crystal; symmetry; case; functional; remark; directionally averaged hole effective mass (harmonic mean) [m_0]
TiSi2O6; C2; -; DFT (PBE); -; 2.665
KCuSeO6; P312; at 12 GPa; PBEsol+D3(BJ); doubtful; 3.255
AuInCl4; C2/m; -; LDA (VWN); doubtful; 3.278
Al3SbAs2; Imm2; -; LAK; doubtful; 0.267
cubic perovskite cesium cadmium tribromide; Pm-3m; -; DFT-LDA; doubtful; 0.426
Al3B5N8; Pmm2; at 2 GPa; vdW-DF-cx; -; 1.465
Pb2SbNbO6; Amm2; +2.4% biaxial strain in the (001) plane; DFT (PBEsol); doubtful; 1.130
monoclinic hafnium dioxide; -; -3% uniaxial strain along [001], other dimensions held; optB88-vdW; doubtful; 2.637
calcium hafnium zirconium oxide (Ca2HfZrO6); P4/mmm; -; DFT (PBE); doubtful; 1.280
anatase-type tin(IV) oxide; -; -4.5% biaxial strain in the (100) plane, other dimensions held; DFT (PBEsol); doubtful; 2.365
Mg2GeO2Se2; Cm; -4.5% uniaxial strain along [010]; DFT (PBEsol); doubtful; 1.319
cubic barium titanium oxide; Pm-3m; at 3 GPa; DFT (PBEsol); doubtful; 1.088